First-principles data

formula, case, method, remark, Bader charge of Ir (ground state) [e], "Bader charge of Ir (with the core hole, counting its charge) [e]", range of the initial-state Ir 4f7/2 shifts over the like atoms (highest less lowest) [eV]
clean Ir(111), "surface Ir atom (bonded to H and 9 Ir, and to Si of the adsorbate; 0.2 Å above the adsorbate-free surface's top heavy atom; one of 3 alike) beside reacted SiH3(NMe2) (split into C2H6NSi (on Ir) and 3 × H (on Ir)), areal coverage of 0.98 per square nanometer", r²SCAN on r²SCAN+rVV10 geometries, other products may be lower, -0.43, -0.54, 0.23